Calculated properties

Within r2SCAN, the (110) surface of MgAuIn in F-43m (9.1 Å film) is found to have a work function of 4.1 eV.
Within HSE06, the (110) surface plane of V₈Mo₄Cr in C2/m (slab thickness = 7.6 Å) is found to have a work function of 3.9 eV.
The (110) surface of AgAuPdSn in F-43m (9.2 Å film) was studied in r2SCAN, where its work function equals 4.5 eV.
A slab cut parallel to the (110) plane of Sc₄Ru₃Si (thickness: approx. 9 Å, indexing: ordered cell, substitution: Ir for outermost Ru) was studied in r2SCAN, where its work function equals 4.3 eV.